tetragonal Ag$_{15}$InSn$_4$ in P4/mmm was studied in r2SCAN, where its resistivity times mean free path along worst axis equals 13.5 ×10⁻¹⁶ Ω m².

tetragonal TiNbCu$_2$Sn$_4$ in P4mm was studied in r2SCAN, where its formation energy equals -0.07 eV/atom.

tetragonal La$_2$RuRhP$_2$O$_2$ in P-4m2 was studied in r2SCAN, where its wavelength (dip in reflectance) equals 450 nm and its reflectance (dip in reflectance) equals 34 %.

Within r²SCAN+rVV10, triclinic C$_{13}$H$_{14}$O$_3$ in P-1 is found to have an energy above hull of 187 meV/atom, a cohesive energy of 4.94 eV/atom and a density of 1.38 g/cm³.

tetragonal SrSc$_2$Ni$_3$ in P4/mmm was studied in r2SCAN, where its shear modulus equals 34.2 GPa, its Young's modulus equals 89.3 GPa, its Poisson ratio equals 0.31, its density equals 5.47 g/cm³, its hydrostatic bulk modulus equals 76.8 GPa and its universal anisotropy index equals 0.16.

monoclinic Sr$_2$Ag in C2/m was studied in r2SCAN, where its elastic constant (C11) equals 24.9 GPa, its elastic constant (C12) equals 15.3 GPa, its elastic constant (C13) equals 11.4 GPa, its elastic constant (C22) equals 30.1 GPa, its elastic constant (C23) equals 12.5 GPa and its elastic constant (C33) equals 39.4 GPa.

La2PtAg3 in Pmm2 was studied in r2SCAN, where its nearest neighbours (Ag–Ag) equals 2.70 Å, its nearest neighbours (Pt–Ag) equals 2.75 Å, its nearest neighbours (La–Pt) equals 3.06 Å and its nearest neighbours (La–Ag) equals 3.18 Å.

Within r2SCAN, tetragonal TiCoGa$_5$ in P4/mmm is found to have a colour CIELAB (L*) of 76, a colour CIELAB (a*) of 0.00, a colour CIELAB (b*) of -2 and a colour CIELAB (C*) of 2.

Within r²SCAN+rVV10, orthorhombic KAuNpSe$_3$ in Cmcm is found to have a magnetisation of 0.22 T.

triclinic C$_8$H$_{11}$Cl$_3$CuN$_4$O$_3$ in P-1 was studied in HSE06, where its sizes of the largest moments within atomic spheres (Cu) equals 0.68 μB.

tetragonal TiPdZn in P4/nmm was studied in r2SCAN, where its states at the Fermi level per eV per atom of its element (Ti 3d) equals 0.76, its states at the Fermi level per eV per atom of its element (Pd 4d) equals 0.18 and its states at the Fermi level per eV per atom of its element (Zn 3d) equals 0.006.

orthorhombic Bi(TeO$_3$)F in Pca2$_1$ was studied in r2SCAN, where its mean electron effective mass equals 1.70 m_e.